SnGe<sub>2</sub> [Imma], (110) slab, H-terminated 11.9 Å slab by MACE-MPA-0 (machine-learned potential) -> surface energy relative to the bulk and H2 molecules 0.320 J/m²
Zn<sub>2</sub>SSe [Pm], neutral point defect V<sub>S</sub> (site 4 of 4), 32-atom host supercell, chemical potentials taken from the elemental phases by DFT-HSE06 -> formation energy 3.93 eV
Sc<sub>4</sub>SbTe<sub>3</sub> [I4/mmm] by DFT-r2SCAN -> volume 25.5 Å³/atom
L21 CrCo<sub>2</sub>Ge by DFT-PBEsol -> density of states within about 0.4 eV of the Fermi level 0.712 states/eV per atom, spin polarisation near the Fermi level 76.77 %, largest spin moment on one atom 2.050 μB